Calculated properties

Within r²SCAN+U, TlCuFeF6 (C2, monoclinic) is found to have a field gradient Vzz (Fe) of 2.63 ×10²¹ V/m² and a field gradient's asymmetry (Fe) of 0.78.